DFT results

| compound | case | method | remark | result |
|---|---|---|---|---|
| bare amorphous HfO2 | top Hf atom (originally bonded to 5 O), 1.19 nm² cell | r2SCAN+rVV10 | one patch of a glass that a learned potential made | Bader partial charge on the hafnium atom 2.67 e; d_min(Hf–surface) 2.01 Å |
| Ru(0001) surface carrying 7.9 adsorbed sulfur atoms per nm², with no termination before adsorption | reaction S(g) → S(surface), in-plane supercell area: 0.76 nm2 | r2SCAN+rVV10 | this method missed its lab check | avg. reaction energy, zero to current coverage -5.60 eV |